Computed values

Within r²SCAN+rVV10, Ga<sub>7</sub>AlSb<sub>8</sub> in No. 216 is found to have a calculated band gap of 0.58 eV.

Within r²SCAN, Sc2Co3Si in P63/mmc is found to have a crystal density of 5.90 g/cm3, an energy relative to the most stable decomposition products of 15 meV per atom, a cohesive energy of 5.00 eV atom⁻¹ and a Fermi-level density of states of 0.68 per eV per atom.

Al<sub>10</sub>Si<sub>2</sub>O<sub>19</sub> in No. 6 was studied in HSE, where its calculated band gap equals 5.79 eV.

Y<sub>3</sub>Zr<sub>2</sub>N<sub>4</sub> in No. 12 was studied in r²SCAN, where its shear modulus G equals 111 GPa and its modulus of elasticity equals 270 GPa.